DFT results

formula, symmetry, system, functional, remark, result
Si5Ge3, P-43m, "-2.25% uniaxial strain along [110], other dimensions held", GFN1-xTB (tight binding), -, "energy relative to the unstrained cell 5.321 meV/atom; uniaxial stress, positive in tension -3.374 GPa"
Heusler Rh2CuSn, "Fm-3m, #225", under biaxial strain of +2.4% in the (001) plane, MACE-MPA-0 (machine-learned potential), -, "energy relative to the unstrained cell 6.621 meV/atom; mean in-plane stress, positive in tension 3.187 GPa"
ZrWTi2C4, R-3m, +3% biaxial strain in the (0001) plane, MACE-MPA-0 (machine-learned potential), -, "energy relative to the unstrained cell 27.49 meV/atom; mean in-plane stress, positive in tension 12.92 GPa"
Ti2Nb2CN3, Pmmm, "+2% biaxial strain in the (100) plane, other dimensions held", PET-OMAD-S (machine-learned potential), -, "energy relative to the unstrained cell 16.34 meV/atom; mean in-plane stress, positive in tension 12.30 GPa"
rhombohedral aluminum oxide (Al2O3), "R3m, #160", under biaxial strain of +0.75% in the (0001) plane, SevenNet-l3i5 (machine-learned potential), -, "energy relative to the unstrained cell 1.725 meV/atom; mean in-plane stress, positive in tension 3.898 GPa"
CaCu5-type LaNi5, P6/mmm, -1.5% biaxial strain in the (11-20) plane, PET-OMat-S (machine-learned potential), -, "energy relative to the unstrained cell 4.436 meV/atom; mean in-plane stress, positive in tension -3.389 GPa"
Ba2PCl, R-3m, -1.5% biaxial strain in the (10-10) plane, SevenNet-l3i5 (machine-learned potential), -, "energy relative to the unstrained cell 3.189 meV/atom; mean in-plane stress, positive in tension -0.967 GPa"
Al2PAs, R3m, +0.5% uniaxial strain along [0001], GFN1-xTB (tight binding), -, "energy relative to the unstrained cell 0.187 meV/atom; uniaxial stress, positive in tension 0.571 GPa"
monoclinic barium lanthanum tantalum oxide (Ba2LaTaO6), "C2/m, #12", under biaxial strain of -2% in the (001) plane, PET-OMAD-S (machine-learned potential), -, "energy relative to the unstrained cell 5.170 meV/atom; mean in-plane stress, positive in tension -2.717 GPa"
Mg3ZnO4, P4/mmm, "-3.6% uniaxial strain along [001], other dimensions held", vdW-DF-cx, -, "energy relative to the unstrained cell 12.83 meV/atom; uniaxial stress, positive in tension -12.83 GPa"
hexagonal Pt6GeSi2, "P-62m, #189", under biaxial strain of -1% in the (0001) plane, PBE, doubtful, energy relative to the unstrained cell 0.884 meV/atom
rhombohedral zinc bismuth tin oxide (ZnBi2SnO6), "R3, #146", under uniaxial strain of +0.5% in the [11-20] direction, MACE-MPA-0 (machine-learned potential), -, "energy relative to the unstrained cell 0.008 meV/atom; uniaxial stress, positive in tension 0.079 GPa"
cubic ordered CdTe0.75Se0.25, "P-43m, #215", under biaxial strain of +0.5% in the (111) plane, SevenNet-l3i5 (machine-learned potential), -, "energy relative to the unstrained cell 0.346 meV/atom; mean in-plane stress, positive in tension 0.318 GPa"
ScBa2NbO6, P4/mmm, -1.6% biaxial strain in the (001) plane, LDA, -, "energy relative to the unstrained cell 9.310 meV/atom; mean in-plane stress, positive in tension -6.814 GPa"
GeBi2Te4, -, "two-dimensional crystal, +1% in-plane uniaxial strain perpendicular to the shortest lattice vector, other dimensions fixed", PBE, -, "energy relative to the unstrained cell 0.480 meV/atom; uniaxial stress, positive in tension 0.753 N/m"
Sr2CaF6, Immm, "+3.6% biaxial strain in the (001) plane, other dimensions held", PET-MAD-S 1.6 (machine-learned potential), -, "energy relative to the unstrained cell 19.83 meV/atom; mean in-plane stress, positive in tension 5.354 GPa"
2H-Si0.5Ge0.5, -, under biaxial strain of +2.4% in the (10-10) plane, GFN1-xTB (tight binding), -, "energy relative to the unstrained cell 11.84 meV/atom; mean in-plane stress, positive in tension 3.273 GPa"
In2Ga2AlSb5, R3m, -0.75% biaxial strain in the (0001) plane, r2SCAN, -, "energy relative to the unstrained cell 1.171 meV/atom; mean in-plane stress, positive in tension -0.811 GPa"
monoclinic KO3Cl, -, "+2.25% shear, axes [100] and [010]", RPBE, -, energy relative to the unstrained cell 0.245 meV/atom; shear stress 0.168 GPa
molybdenum sulfide (MoS2), -, "two-dimensional crystal, biaxially strained in plane by -1.2%", RPBE, -, "energy relative to the unstrained cell 4.376 meV/atom; mean in-plane stress, positive in tension -2.001 N/m"
tetragonal manganese platinum nickel nitride (Mn6PtNiN2), "P4/mmm, #123", under biaxial strain of -2.4% in the (001) plane, LDA, doubtful, energy relative to the unstrained cell 28.98 meV/atom
trigonal tin silicide (SnSi5), "P3m1, #156", under biaxial strain of +1% in the (0001) plane, PET-MAD-S 1.6 (machine-learned potential), -, "energy relative to the unstrained cell 2.278 meV/atom; mean in-plane stress, positive in tension 1.612 GPa"
trigonal Mo3CrS4Se4, "P3m1, #156", +1.6% axial strain along [11-20] at fixed cross-section, rVV10, -, "energy relative to the unstrained cell 2.589 meV/atom; uniaxial stress, positive in tension 2.656 GPa"
hexagonal RbPb2PBr2, "P-6m2, #187", under biaxial strain of -2% in the (0001) plane, PBE, -, "energy relative to the unstrained cell 4.248 meV/atom; mean in-plane stress, positive in tension -1.010 GPa"
SiO2, P6422, "+1.6% biaxial strain in the (0001) plane, other dimensions held", Vashishta (force field), -, "energy relative to the unstrained cell 2.301 meV/atom; mean in-plane stress, positive in tension 1.671 GPa"
orthorhombic TiCuAl2 intermetallic, "Imm2, #44", +4.5% axial strain along [010] at fixed cross-section, EAM (force field), doubtful: it relaxed to a cell whose proportions differ from the given one's by over 8%, "energy relative to the unstrained cell 13.17 meV/atom; uniaxial stress, positive in tension 5.657 GPa"
tetragonal ScCd4 intermetallic, "I4/m, #87", under uniaxial strain of -3% in the [001] direction, r2SCAN, doubtful: it includes the strain energy of another functional's geometry, energy relative to the unstrained cell 8.227 meV/atom
rhombohedral lanthanum aluminum hydride (LaAlH6), "R-3m, #166", "+1% biaxial strain in (0001), no Poisson relaxation", PBEsol, -, "energy relative to the unstrained cell 0.820 meV/atom; mean in-plane stress, positive in tension 1.638 GPa"
monoclinic GaAl3P2As2, "Pm, #6", "+2% biaxial strain in (001), no Poisson relaxation", PET-OMat-S (machine-learned potential), -, "energy relative to the unstrained cell 9.369 meV/atom; mean in-plane stress, positive in tension 3.254 GPa"
CsBrF, I4/mmm, +0.75% biaxial strain in the (001) plane, PBEsol, -, "energy relative to the unstrained cell 0.153 meV/atom; mean in-plane stress, positive in tension 0.242 GPa"
BaHfGe2Cl, Cc, -2.4% uniaxial strain along [100], PET-MAD-S 1.6 (machine-learned potential), -, "energy relative to the unstrained cell 2.999 meV/atom; uniaxial stress, positive in tension -1.570 GPa"
orthorhombic CuInSTe, "I212121, #24", "+2.4% shear, axes [100] and [010]", PBE, -, energy relative to the unstrained cell 1.467 meV/atom; shear stress 0.749 GPa